Simulation summary

Task: estimate the r²SCAN result for YbGa2Al2 [I4/mmm].
Answer: V/N 19.0 Å³/atom

Q: What does r2SCAN+rVV10 give for CsGeH [P2_1/m, no. 11]?
A: The V/N is 27.1 Å³/atom.